First-principles data

We ran SevenNet-l3i5 (machine-learned potential) on monoclinic Zn3AgAl2 in #6 (remark: doubtful: it relaxed to a cell whose proportions differ from the given one's by over 8%) and found that its cell volume per atom is 16 Å³ per atom.